Crystal; Case; Method; Remark; Result
free-standing (010) slab of polar orthorhombic (Pca21) ZrO2 with 6 cation layers; polar axis along c, each face with 1 extra O in peroxide form per 27 Å² surface cell; r2SCAN+rVV10; not checked against measurements; "ratio of mid-film to bulk polar displacement along the bulk polar direction 87 %; abs. IP polar displacement, cations vs. anions, film center 0.258 Å; magnitude of the out-of-plane cation–anion polar displacement at the film center 0.000 Å"
free-standing (111) slab of polar orthorhombic (Pca21) HfO2 with 2 cation layers; P along c, adsorption of 1 OH⁻ on the P+ surface and 1 H⁺ on the P− surface per 45 Å²; r2SCAN+rVV10; not checked against measurements; "ratio of mid-film to bulk polar displacement along the bulk polar direction 89 %; abs. IP polar displacement, cations vs. anions, film center 0.190 Å; polar displacement of cations relative to anions at the film center, toward the positive surface 0.178 Å"